An antimony substitutional on zinc in ZnO (defects of charge +1 at 1×10²⁰ cm⁻³, no scattering by free electrons or holes, mean over crystal directions) was studied in r2SCAN + T-matrix and Boltzmann transport (remark: this method missed its lab check on dopants that give free carriers; the defect's scattering is probably a little low), where its lattice thermal conductivity at 200 K equals 29.0 W/(m K), its lattice thermal conductivity at 400 K equals 17.8 W/(m K) and its lattice thermal conductivity at 600 K equals 12.5 W/(m K).

Within PBEsol (partly with r2SCAN force constants) + T-matrix and Boltzmann transport, an iron substitutional on gallium in monoclinic Ga2O3 (1 × 10²⁰ neutral defects per cm³ on octahedral gallium sites, 5 unpaired spins each, mean over crystal directions) (remark: the same calculation in r2SCAN missed its lab check; leaves out scattering by the defect's spin or reorientation; the change in the bonds probably reaches beyond the atoms calculated) is found to have a lattice thermal conductivity at 200 K of 28.3 W/(m K), a lattice thermal conductivity at 400 K of 12.1 W/(m K) and a lattice thermal conductivity at 600 K of 7.78 W/(m K).

Within HSE06 (partly with r2SCAN force constants) + T-matrix and Boltzmann transport, a zinc substitutional on silicon in β-Si3N4 in P63/m (defects of charge -2 at 1×10²⁰ cm⁻³, no scattering by free electrons or holes, mean over crystal directions) (remark: the same calculation in r2SCAN missed its lab check on dopants that give free carriers; the defect's scattering is probably a little low; may not be converged in the phonon mesh; this method makes the pure crystal's conductivity far too high) is found to have a lattice thermal conductivity at 200 K of 111 W/(m K), a lattice thermal conductivity at 400 K of 61.6 W/(m K) and a lattice thermal conductivity at 600 K of 44.9 W/(m K).

Within r2SCAN + T-matrix and Boltzmann transport, a titanium substitutional on indium in GaInZnO4 in R3m (ordered host, defect charge +1, defect density 1E20/cm³, carrier scattering of phonons omitted, direction-averaged) (remark: this method missed its lab check on dopants that give free carriers; the defect's scattering is probably a little low; the change in the bonds probably reaches beyond the atoms calculated; the real, disordered material conducts heat much less well) is found to have a lattice thermal conductivity at 200 K of 36.9 W/(m K), a lattice thermal conductivity at 400 K of 15.9 W/(m K) and a lattice thermal conductivity at 600 K of 10.2 W/(m K).

A hydrogen substitutional on arsenic in InAs (1×10²⁰ cm⁻³ defects in the +2 charge state, H displaced on relaxation into an interstitial–vacancy-like pair, without phonon–carrier scattering) was studied in PBEsol (partly with r2SCAN force constants) + T-matrix and Boltzmann transport (remark: the same calculation in r2SCAN missed its lab check on dopants that give free carriers; the defect's scattering is probably a little low; the host's gap nearly or wholly closes in this functional), where its lattice thermal conductivity at 200 K equals 9.81 W/(m K), its lattice thermal conductivity at 400 K equals 5.92 W/(m K) and its lattice thermal conductivity at 600 K equals 4.27 W/(m K).

Gallium at a substitutional site in Si (charge -1, defect conc. 1E20 cm-3, w/o free-carrier scattering) was studied in PBEsol (partly with r2SCAN force constants) + T-matrix and Boltzmann transport (remark: the same calculation in r2SCAN missed its lab check on dopants that give free carriers), where its lattice thermal conductivity at 200 K equals 126 W/(m K), its lattice thermal conductivity at 400 K equals 61.0 W/(m K) and its lattice thermal conductivity at 600 K equals 40.8 W/(m K).

A germanium substitutional on gallium in GaAs (charge +1, defect conc. 1E20 cm-3, w/o free-carrier scattering) was studied in HSE06 (partly with r2SCAN force constants) + T-matrix and Boltzmann transport (remark: the same calculation in r2SCAN missed its lab check on dopants that give free carriers; the defect's scattering is probably a little low), where its lattice thermal conductivity at 200 K equals 68.9 W/(m K), its lattice thermal conductivity at 400 K equals 31.5 W/(m K) and its lattice thermal conductivity at 600 K equals 19.9 W/(m K).

Within PBEsol (partly with r2SCAN force constants) + T-matrix and Boltzmann transport, a silicon substitutional on indium in InP (charge +1, defect conc. 1E20 cm-3, w/o free-carrier scattering) (remark: the same calculation in r2SCAN missed its lab check on dopants that give free carriers; the defect's scattering is probably a little low) is found to have a lattice thermal conductivity at 200 K of 37.3 W/(m K), a lattice thermal conductivity at 400 K of 20.1 W/(m K) and a lattice thermal conductivity at 600 K of 13.1 W/(m K).

A phosphorus substitutional on tin in tetragonal rutile SnO2 (defects of charge +1 at 1×10²⁰ cm⁻³, no scattering by free electrons or holes, mean over crystal directions) was studied in r2SCAN + T-matrix and Boltzmann transport (remark: this method missed its lab check on dopants that give free carriers; the defect's scattering is probably a little low), where its lattice thermal conductivity at 200 K equals 54.0 W/(m K), its lattice thermal conductivity at 400 K equals 27.0 W/(m K) and its lattice thermal conductivity at 600 K equals 18.1 W/(m K).

Within PBEsol (partly with r2SCAN force constants) + T-matrix and Boltzmann transport, Zr on C's site in 3C-SiC in F-43m (neutral, Zr relaxed off the site, like an interstitial beside a vacancy, 1e20 defects/cm³) (remark: the same calculation in r2SCAN missed its lab check; may not be converged in the phonon mesh; from a small supercell, whose images affect the defect strongly) is found to have a lattice thermal conductivity at 200 K of 165 W/(m K), a lattice thermal conductivity at 400 K of 109 W/(m K) and a lattice thermal conductivity at 600 K of 84.4 W/(m K).

Be on Al's site in AlSb in F-43m (charge -1, no free-carrier scattering, 1e20 defects/cm³) was studied in PBEsol (partly with r2SCAN force constants) + T-matrix and Boltzmann transport (remark: the same calculation in r2SCAN missed its lab check on dopants that give free carriers; the defect's scattering is probably a little low), where its lattice thermal conductivity at 200 K equals 53.4 W/(m K), its lattice thermal conductivity at 400 K equals 24.7 W/(m K) and its lattice thermal conductivity at 600 K equals 15.4 W/(m K).

Within HSE06 (partly with r2SCAN force constants) + T-matrix and Boltzmann transport, Mg on B's site in BN in F-43m (charge +1, 2 unpaired electrons, no free-carrier scattering, 1e20 defects/cm³) (remark: the same calculation in r2SCAN missed its lab check on dopants that give free carriers; the defect's scattering is probably a little low; leaves out scattering by the defect's spin or reorientation; rough, as its spin state depends on the k-points) is found to have a lattice thermal conductivity at 200 K of 646 W/(m K), a lattice thermal conductivity at 400 K of 316 W/(m K) and a lattice thermal conductivity at 600 K of 264 W/(m K).